First-principles data

Q: What does HISS + transition-state theory with r2SCAN prefactors give for interstitial H in amorphous In-Ga-Zn-O with an In:Ga:Zn atomic ratio of 1:2:1 (structure 3, 171 atoms per cell) (remark: a learned potential made the glass; the activation energy is too high, to judge by measurements)?
A: The log10 of the defect diffusivity in cm²/s, charge +1, 100 °C is -17.2, the log10 of the defect diffusivity in cm²/s, charge +1, 200 °C is -13.9, the log10 of the defect diffusivity in cm²/s, charge +1, 300 °C is -11.7 and the log10 of the defect diffusivity in cm²/s, charge +1, 400 °C is -10.1.

Task: estimate the RPBE//rev-vdW-DF2 result for CH2 adsorbed on Rh(111) precovered with 6.0 Cl per nm² (1.01 nm² cell) (remark: the same calculation in rev-vdW-DF2 missed its lab check on clean surfaces).
Answer: E$_{form}$ using CH$_4$ gas and H$_2$ gas as references 1.58 eV and ΔΔE_ads vs. clean surface (positive = weaker binding) 0.39 eV

Q: What does DFT-r2SCAN give for Mg substituting for Ir at the Σ5 (310)[001] symmetric tilt grain boundary in IrAl with the CsCl structure (areal solute density 1/0.85 nm⁻²) (remark: not checked against measurements)?
A: The Rice-Wang change in work of separation per solute atom, solute at its most stable site on either fracture surface (negative if embrittling) is -1.48 eV, the change in work of separation per unit area (solute at its most stable site on either fracture surface) is -0.28 J m⁻² and the solute segregation energy to the free surface of IrAl, substitutional bulk reference, most favourable site on either fracture surface (negative favours segregation) is -2.53 eV.

Task: estimate the rev-vdW-DF2 result for Al(CH$_3$)$_2$ adsorbed on the mixed aluminum/nickel-terminated (110) face of NiAl already covered with 5.3 CH$_3$ species per square nanometer (periodic surface cell of 0.94 square nanometres).
Answer: closest Al(ads)–Ni(surf) contact 2.42 Å, shortest bond from adsorbate Al to surface Al 2.97 Å, Al–C bond length in the adsorbate 2.00 Å and longest carbon-hydrogen bond length in the adsorbate 1.11 Å

Task: estimate the ωB97X-D3(BJ) result for the gas-phase WH(O)2Cl + AlH3 ligand-exchange product complex before dissociation into WH2(O)2 and AlH2Cl (total electron spin 0).
Answer: r(Al–Cl) for the bond made in the reaction 2.44 Å and Mayer bond order of the Al–Cl bond formed in the reaction 0.46

Task: estimate the DFT-PBEsol result for the band of the antisymmetric C-H stretch of CH3 bonded to Si (6 modes per cell) at the reacting site before the step O-SiMe3* + ZnEt2 → O-ZnEt* + SiMe3Et (earlier: SiMe3(NMe2) binds at O-H and loses NMe2 as HNMe2) on α-cristobalite SiO$_2$(101) with a single-silanol density of 4.9 nm⁻² (slab model with a cell area of 1.6 nm²) (remark: not checked against measurements).
Answer: out-of-plane IR intensity per cell 7.7 km/mol

Q: What does CCSD(T)//ωB97X-D3(BJ) give for the gas-phase dissociative electron attachment e⁻ + GeMe2(OMe)2 → GeMe(OMe)2 + CH3⁻ (remark: not checked against measurements)?
A: The thermochemical reaction threshold ΔE(0 K) is 3.47 eV.

Q: What does rev-vdW-DF2 give for the band of the rock of NH2 bonded to Si (the 3rd highest in wavenumber of 3 such; one mode per cell) at the reacting site after the step N-H* + Hf(NMe2)4 → N-Hf(NMe2)3* + HNMe2 on β-Si3N4(0001) with 6.0 NH2 and 6.0 NH per nm² (1.5 nm² cell) (remark: not checked against measurements; the product may have lower forms)?
A: The out-of-plane IR intensity per cell is 1.4 km/mol.

Q: What does DFT-r2SCAN give for an O atom (bonded to 1 In and 2 Ga; 3.59 Å from the defect) at interstitial H (charge +1; as a hydroxyl; nearest metals Ga at 2.4 Å, Ga at 2.5 Å, Ga at 2.6 Å, Ga at 3.0 Å and Ga at 3.4 Å) in amorphous In-Ga oxide (In:Ga = 1:5) (remark: such values missed their lab check; a learned potential made the glass)?
A: The nuclear quadrupole coupling constant C_Q of ¹⁷O is 5.98 MHz and the asymmetry parameter η of the electric field gradient tensor is 0.37.

Q: What does DFT-r2SCAN give for an O vacancy with added 2 H near the interface of Al2O3 on Al0.25Ga0.75N(0001) (0.8 Å into the amorphous Al2O3 from interface 1, the Ga face, (0001), of Al0.25Ga0.75N against Al2O3) (remark: one site in one model; this method missed its lab check)?
A: The gallium-hydrogen bond length, charge state +2 is 1.688 Å, the harmonic Ga-H stretch frequency at charge +2 is 1539 cm⁻¹, the anharmonic Ga-H stretch LVM frequency, charge state +2 is 1536 cm⁻¹, the harmonic Ga–D stretching frequency, charge state +2 is 1096 cm⁻¹ and the anharmonic Ga-D LVM wavenumber, q = +2 is 1095 cm⁻¹.

Task: estimate the r2SCAN+rVV10 result for the etch step *ZrF4 + HCl(g) → *ZrF4-Cl + H (on 1 O), where Cl is shared with Zr (HCl splitting its H-Cl bond) on fluorinated monoclinic ZrO$_2$($\bar{1}$11), with 18.0 F per nm² (Zr site with starting neighbours O 1.97, O 1.99, O 2.24, F 2.02, F 2.07, F 2.16, F 2.36 Å, cell area 1.33 nm²) (remark: the product is barely a minimum; the surface is metastable, as it has a lower form).
Answer: product Zr-Cl bond length (new bond) 2.50 Å

Q: What does binary-encounter-Bethe (BEB) theory on G0W0 levels//ωB97X-D3(BJ) give for gaseous BHMe2 (name: dimethylborane) (remark: not checked against measurements)?
A: The total electron-impact ionization cross section at 100 eV is 8.49 Å², the total electron-impact ionization cross section at 200 eV is 6.60 Å², the total electron-impact ionization cross section at 500 eV is 3.80 Å² and the total electron-impact ionization cross section at 1000 eV is 2.29 Å².

Task: estimate the DFT-r2SCAN result for a free-standing 3.07 nm thick (100) film of CoSi (P213) (56 atomic layers, both faces Co/Si-terminated and cut 1.32 Å above the next Co/Si layer, 300 K, current along the less conductive in-plane <100> axis, by projection on atomic spheres) (remark: magnetic here, unlike the bulk, perhaps spuriously; functionals differ widely on its moments).
Answer: proportion of the total ballistic conductance G$_{bal}$ in atomic plane 55 from the top (a plane of cobalt) 9.8 % and proportion of the total ballistic conductance G$_{bal}$ in atomic plane 56 from the top (a plane of silicon) 1.5 %

Q: What does harmonic transition-state theory on optB88-vdW//rev-vdW-DF2 give for dissociation of adsorbed cyclo[C(CH$_2$CH$_3$)(SiH)CHCHCHCH] into cyclo[C(CH$_2$CH$_3$)(Si)CHCHCHCH]* and H* on Co/Si-terminated CoSi$_2$(110) (remark: the same calculation in rev-vdW-DF2 missed its lab check on barriers)?
A: The log10 k$_f$(200 °C) in s⁻¹ is 8.2, the log10 k$_f$(300 °C) in s⁻¹ is 9.4, the log10 k$_f$(400 °C) in s⁻¹ is 10.3 and the log10 of the site-normalized backward rate constant in s⁻¹ at unit coverages, 300 °C is 9.1.

Task: estimate the LAK with a full core hole on r2SCAN geometries result for an O atom (neighbours Ga at 1.93 Å (which has 4 O), In at 2.18 Å (6 O), In at 2.26 Å (4 O), In at 2.27 Å (6 O); 2.56 Å from the defect) at an O vacancy (charge 0; the missing O was bonded to 2 In and 1 Ga; nearest metals In at 1.5 Å, In at 1.8 Å, Ga at 2.2 Å, In at 3.6 Å and Ga at 3.7 Å) in amorphous In-Ga-Zn oxide (In:Ga:Zn = 3:2:1) (1 eV broadening, energy scale calibrated to ZnO's measured peak) (remark: such values missed their lab check; a learned potential made the glass; the structure isn't a minimum in HSE06).
Answer: onset energy of the oxygen K-edge NEXAFS spectrum at the 0.25 Mb level 531.19 eV, O K-edge absorption centroid position in the 528–548 eV window 538.34 eV, O K-edge XANES peak energy (peak 1 of 3) 534.0 eV, O K-edge NEXAFS peak energy (2nd peak out of 3) 538.0 eV and O K-edge XAS peak energy E$_{peak}$ (3rd of 3) 542.3 eV

Task: estimate the PBE0-D3(BJ)/SMD//B3LYP-D4 result for the aqueous cleavage of the Si-O bond of Si((CH2)3NH2)(OH)2-OSiH3 (a cluster model of a low-k film or a silane's monolayer) by acid hydrolysis with H3O⁺ (3 additional explicit water molecules, 1 M etchant, associative pathway, not the lowest path found) (remark: this method missed its lab check).
Answer: ΔG‡ at 25 °C (maximum rise in G from the reactants or any prior minimum) 93.2 kJ/mol

Q: What does r2SCAN with semicore states give for a Zn atom (bonded to 4 O at 1.90 to 1.99 Å) in Ga-Zn-O in the amorphous phase (Ga:Zn at. ratio 1:1) (defect-free quenched configuration #6) (remark: such values missed their lab check; a learned potential made the glass)?
A: The electric quadrupole interaction constant C_Q(⁶⁷Zn) is -9.9 MHz.

Task: estimate the LAK on r2SCAN geometries result for a Zn atom (bonded to 4 O at 1.91 to 2.05 Å) in amorphous Ga-Zn oxide (Ga:Zn = 2:1) (defect-free, quenched sample 6) (remark: such values missed their lab check; a learned potential made the glass).
Answer: electric quadrupole interaction constant C_Q(⁶⁷Zn) 22.7 MHz

Q: What does DFT-r2SCAN give for an O atom (bonded to 1 In and 2 Ga; 3.26 Å from the defect) at an O vacancy (charge +2; the missing O was bonded to 1 In and 2 Ga; nearest metals Ga at 2.3 Å, Ga at 2.4 Å, In at 2.6 Å, Zn at 2.8 Å and Ga at 3.1 Å) in amorphous InGaZnO_x (In/Ga/Zn molar ratio 2/3/1) (remark: such values missed their lab check; a learned potential made the glass; includes a lasting rearrangement of the glass)?
A: The nuclear quadrupole coupling constant C_Q of ¹⁷O is 4.18 MHz and the asymmetry parameter η of the electric field gradient tensor is 0.58.

Task: estimate the ωB97M-V//ωB97X-D3(BJ) result for the product complex for the gas-phase silylation reaction ZrF$_4$ + SiH$_2$Cl$_2$ → Zr(SiHCl$_2$)F$_3$ + HF (singlet state) (remark: not checked against measurements).
Answer: enthalpy minus the summed enthalpies of the isolated reactants, all at 298 K 160.2 kJ/mol

Q: What does PBEsol on HSE06 geometries give for interstitial H (charge +1; 0.1 Å into the amorphous SiO2 from the interface at the C face (000-1) of 4H-SiC; nearest its centre are H at 0.0 Å, N at 1.0 Å and O at 2.3 Å) in a stack of nitrided 4H-SiC/SiO$_2$ stack with (0001) and (000-1) interfaces (remark: atoms' shifts narrowly missed their lab check; one small model of the interface)?
A: The defect-induced initial-state O 1s core-level shift for one atom 3.4 Å from the defect center is 0.40 eV.

Q: What does RPBE + transition-state theory with a kT/h prefactor give for a regular Si–O bond in the interfacial region of HfO$_2$ on Si(001) (0.4 Å into the Si from interface 1, the upper (001) face of Si against HfO2, total charge 0, reaction: Si-O + H2 → Si-H + H-O) (remark: one path at one site in one model; not checked against measurements)?
A: The log10 of the zero-point-energy-corrected forward reaction frequency in Hz (s⁻¹) at 125 °C is -13.6 and the log10 of the zero-point-energy-corrected forward reaction frequency in Hz (s⁻¹) at 400 °C is -2.6.

Task: estimate the r2SCAN+rVV10//rev-vdW-DF2 result for BH2 adsorbed on Ir(211) precovered with 14.6 F per nm² (1.09 nm² cell) (remark: the same calculation in rev-vdW-DF2 missed its lab check on clean surfaces; the layer rearranges into a higher form than its reference, and a lower one may exist; the layer has a lower arrangement that the search missed).
Answer: E$_{form}$ using BH$_3$ gas and H$_2$ gas as references -2.36 eV

Q: What does DFT-r2SCAN give for interstitial O in amorphous In-Ga-Zn-O with an In:Ga:Zn atomic ratio of 4:1:1 (at a site where it rests at charge 0 as a peroxide ion, with O bonded to Zn at 2.08 Å, In at 2.16 Å, and O bonded to In at 2.18 Å, In at 2.31 Å, Zn at 2.36 Å, Fermi level at the conduction band minimum, against ½O2) (remark: a learned potential made the glass; not checked against measurements, and a related check on crystals missed; one site in one model)?
A: The energy required to form the defect in charge state -2 is -0.45 eV.